DFT results

Calculations on an O atom (neighbours Zn at 1.91 Å (which has 4 O), In at 2.04 Å (4 O), In at 2.09 Å (4 O); 1.81 Å from the defect) at an O vacancy (charge +1; the missing O was bonded to 3 In and 1 Zn; nearest metals In at 1.9 Å, Zn at 2.2 Å, In at 2.5 Å, In at 2.8 Å and In at 2.9 Å) in low-density a-InGaZnO4 model with ρ = 5.53 g·cm⁻³ with DFT-r2SCAN (remark: a learned potential made the glass; this form is never the stable one in HSE06) yield a s contribution to the local spin moment in the PAW sphere of 0.009 electrons and a spin-up minus spin-down p occupancy of the atom's PAW sphere of 0.046 electrons.